First-principles data

With HSE06, we obtain for the Fe_{Ti} defect in tetragonal TiBaO3 (P4mm) (remark: the perfect host is probably unstable at 0 K; this method missed its lab check on levels) a spectral width of the emission at T = 300 K (h⁺ capture, initial q = -2) of 0.66 eV.